DFT results

We ran RPBE//r2SCAN+rVV10 on initially bare 4H-SiC(11-20), after adsorbing 0.9 O per nm² (1.07 nm² cell) (remark: a rebuilt layer, which a real surface needn't reach; r2SCAN+rVV10 missed its lab check on level shifts; this coverage is unstable against its neighbours, or a lower structure was missed) and found that its vacuum level offset between the modified and unmodified surfaces (modified minus unmodified), referenced to the bulk-like region of the slab is -0.05 eV.
We ran rev-vdW-DF2//r2SCAN+rVV10 on a rearranged form of α-cristobalite SiO2(101) with NH2, after adsorbing 0.6 HF per nm² (1.63 nm² cell) (remark: the surface is metastable, as it has a lower form) and found that its vacuum level offset between the modified and unmodified surfaces (modified minus unmodified), referenced to the bulk-like region of the slab is 0.19 eV.
We ran r2SCAN+rVV10 on SrO-terminated tetragonal SrTiO3(001), hydroxylated and reconstructed, with bridging OH (two Sr each) and lattice OH, plus 1.7 adsorbed HCl per nm² (periodic surface cell, 1.21 nm² in area) (remark: a rebuilt layer, which a real surface needn't reach) and found that its vacuum level offset between the modified and unmodified surfaces (modified minus unmodified), referenced to the bulk-like region of the slab is 0.98 eV.
When GaN (10-10) surface, bare before adsorption, with 4.1 × 10¹⁴ Cl atoms/cm² adsorbed (periodic surface cell, 0.99 nm² in area) is calculated with HSE06//r2SCAN+rVV10, the vacuum level offset between the modified and unmodified surfaces (modified minus unmodified), referenced to the bulk-like region of the slab is 1.02 eV.